Formula & Symmetry & Case & Theory & Remark & Result \\
\hline
NaSnH & P21/m & - & AM05 & - & ΔHf -0.08 eV atom⁻¹ \\
ZnTiO₃ & Cmc2₁ & - & PBEsol+U & doubtful & conduction-band effective mass 2.22 m₀ \\
CoPt4Ni & P4/mmm & +2.25% uniaxial strain along [100] & DFT-r2SCAN & - & volume 14.1 A^3/atom \\
MgAgAl & Cmcm & lattice parameters set to MgCuAl values & GAM & doubtful: it relaxed to a cell whose proportions differ from the given one's by over 8% & theoretical energy band gap 0.00 eV \\
HfSi3C4 & Amm2 & - & DFT-PBEsol & - & conduction-band effective mass 0.44 m₀ \\
Cd₂HgS₂Se & P1 & - & rVV10 & - & average bond length from Cd to its 2 closest atoms 2.588 Å \\
W₂Mo₂Te₅Se₃ & Pm & - & r2SCAN+rVV10 & - & volume 24.0 A^3/atom \\
CuAg & Fd-3m & - & DFT-HSE06 & doubtful & average DOS within approximately ±0.2 eV of the Fermi level 0.256 states/eV per atom \\